Calculated properties

We ran optB88-vdW//r2SCAN+rVV10 on the reaction RuCp2 → C10H9Ru* + H* (by C-H scission, with the H going to the surface's N; RuCp2 = bis(cyclopentadienyl)ruthenium) at a full inhibitor layer of butanal (bound by butanal → C4H7O* + ½ H2; 5.6 per nm²), less one molecule per cell, on clean (100)-oriented TiN surface (1.78 nm² supercell) (remark: not checked against measurements; a spectator ligand has slipped on or left its metal) and found that its reaction energy to the adsorbed products, relative to the separated reactants is 2.61 eV.
We ran rev-vdW-DF2//r2SCAN+rVV10 on the reaction Ru(CO)3(tmm·H)* + H2 → Ru(CO)2(tmm·H)(H2)* + CO on amorphous SiO$_2$ substrate (OH density 4.1/nm²) after the Ru(tmm)(CO)$_3$ precursor chemisorbs on O-H* without ligand loss to give O-Ru(CO)$_3$(tmm·H)* (1.45 nm² supercell) (remark: not checked against measurements; one patch of a glass that a learned potential made; the slab has a lower form) and found that its reaction energy to the adsorbed products, relative to the separated reactants is 0.95 eV, its ΔE$_r$ for non-interacting reactants going to non-interacting products is 1.09 eV and its product desorption energy is 0.14 eV.
When the reaction Ti(CH3)Cl2* + AlH3Cl* → TiH(CH3)Cl2* + AlH2Cl* on Al-terminated Al3Ti(110) is calculated with r2SCAN+rVV10//rev-vdW-DF2 (remark: this method puts whole depositions too far uphill; may include the slab's own magnetism), the reaction energy relative to isolated adsorbed species, without coadsorbate interactions is -0.41 eV.
We ran RPBE//rev-vdW-DF2 on the reaction Ru(dmpd)2* + O* → Ru(CH3C(CH)CHC(CH2)CH3)(dmpd)* + OH* on Ru(10-15) (dmpd: 2,4-dimethylpentadienyl) (remark: this method puts whole depositions too far uphill) and found that its reaction energy relative to isolated adsorbed species, without coadsorbate interactions is -1.21 eV.
We ran rev-vdW-DF2//r2SCAN+rVV10 on the etch step CHF3(g) → CHF2 (on 1 O and 2 Sr) + F (on 4 Sr and 1 Ti) (CHF3 breaking its C-F bond) on pristine tetragonal SrTiO$_3$(001) with SrO termination (1.21 nm² surface cell) (remark: not checked against measurements) and found that its reaction energy referenced to the separated reactants is -3.04 eV.
We ran optB88-vdW//rev-vdW-DF2 on the surface reaction MoN(CO)3(ads) → Mo(CO)3(ads) + N(ads) on the Mo/N termination of β-Mo2N(001) (remark: this method puts whole depositions too far uphill) and found that its reaction energy relative to isolated adsorbed species, without coadsorbate interactions is -0.17 eV.
We ran RPBE//rev-vdW-DF2 on the dissociation of adsorbed SiH$_3$Br into adsorbed SiH$_2$Br and H on Mo(111) (remark: not checked against measurements) and found that its reaction energy relative to isolated adsorbed species, without coadsorbate interactions is -0.73 eV.
When the surface reaction PF$_2$* → PF* + F* on the Si-terminated IrSi(011) surface (axes b < a < c) is calculated with rev-vdW-DF2 (remark: not checked against measurements), the reaction energy relative to isolated adsorbed species, without coadsorbate interactions is -0.94 eV.
When the reaction MoO2Cl2 → MoOCl2* + O* at a full inhibitor layer of acetylacetone (enol) (bound by Hacac → C5H7O2* + ½ H2; 2.7 per nm²) on clean Co(0001) (1.47 nm² supercell) is calculated with r2SCAN+rVV10 (remark: not checked against measurements; the inhibitors move aside, over an unknown barrier), the reaction energy to the adsorbed products, relative to the separated reactants is -1.25 eV.
When the CHOH* fragmentation step giving CH* + OH* on an Rh(111) slab is calculated with r2SCAN+rVV10//rev-vdW-DF2 (remark: not checked against measurements; the slab's lower magnetic state isn't used), the reaction energy relative to isolated adsorbed species, without coadsorbate interactions is -0.86 eV.
We ran optB88-vdW//r2SCAN+rVV10 on the reaction MoCl5 → MoCl4* + Cl* at a full inhibitor layer of bis(dimethylamino)dimethylsilane (bound by SiMe2(NMe2)2 + H* → SiC4H12N* + C2H7N; 1.7 per nm²) on amorphous HfO$_2$ with 6.7 OH/nm² (1.19 nm² supercell) (remark: not checked against measurements; a surface atom is drawn up, over an unknown barrier; one patch of a glass that a learned potential made) and found that its reaction energy to the adsorbed products, relative to the separated reactants is -2.08 eV.
When the reaction SiClF3* → SiF3* + Cl* on Si-terminated MnP-type RhSi(011) (axes b < a < c) is calculated with RPBE//rev-vdW-DF2 (remark: not checked against measurements), the reaction energy relative to isolated adsorbed species, without coadsorbate interactions is -0.91 eV.